Simulation summary

According to r²SCAN, YBi2O4Br (P4/mmm) has an electrons per atom (filled shells, O 2p) of 5.0, a band centre from the valence band top (filled shells, O 2p) of -2.42 eV, an electrons per atom (filled shells, Br 4p) of 5.6 and a band centre from the valence band top (filled shells, Br 4p) of -1.73 eV.

At the r²SCAN+rVV10 level, Rb₂PdSe₂ (Immm, orthorhombic) shows an electrons per atom (filled shells, Rb 4p) of 6.0, a band centre from the valence band top (filled shells, Rb 4p) of -11.15 eV, an electrons per atom (filled shells, Pd 4d) of 9.1, a band centre from the valence band top (filled shells, Pd 4d) of -2.24 eV, an electrons per atom (filled shells, Se 4p) of 4.9 and a band centre from the valence band top (filled shells, Se 4p) of -2.06 eV.

At the r²SCAN level, Na₇NbP₄ (Pmn2₁, orthorhombic) shows an electrons per atom (filled shells, Nb 4d) of 4.1, an electrons per atom (filled shells, P 3p) of 4.4 and a band centre from the valence band top (filled shells, P 3p) of -1.45 eV.

According to r²SCAN, Mn₂GaN (C2/m, monoclinic) has an electrons per atom (filled shells, Mn 3d) of 5.5, a band centre from the Fermi level (filled shells, Mn 3d) of -3.19 eV, an electrons per atom (filled shells, Ga 4s) of 1.2, a band centre from the Fermi level (filled shells, Ga 4s) of -6.64 eV, an electrons per atom (filled shells, Ga 4p) of 2.4 and a band centre from the Fermi level (filled shells, Ga 4p) of -3.85 eV.